| formula | space group | method | shortest distance between two atoms [Å] |
|---|---|---|---|
| AcLaS4 | Cm | hybrid DFT (HSE06) | 2.110 |
| In3GaPAs3 | Cm | hybrid DFT (HSE06) | 2.405 |
| TaW5 | C2/m | DFT (r2SCAN) | 2.721 |
| AuCuF6 | P21/c | DFT (PBEsol) | 1.942 |
| TiMo3 | P21/m | DFT (r2SCAN) | 2.670 |
| TlCu3S2 | C2/m | DFT (r2SCAN) | 2.221 |
| Y3Cu2Zn4 | C2/m | DFT (r2SCAN) | 2.493 |
| MgZn5O6 | C2/m | hybrid DFT (HSE06) | 2.113 |
| CoNi4Cu5 | C2/m | DFT (PBEsol) | 2.433 |
| Y5TeSe5 | C2/m | DFT (r2SCAN) | 2.823 |
| BaScAuS3 | P21/m | hybrid DFT (HSE06) | 2.491 |
| TaNbMoP3 | Cm | DFT (r2SCAN) | 2.479 |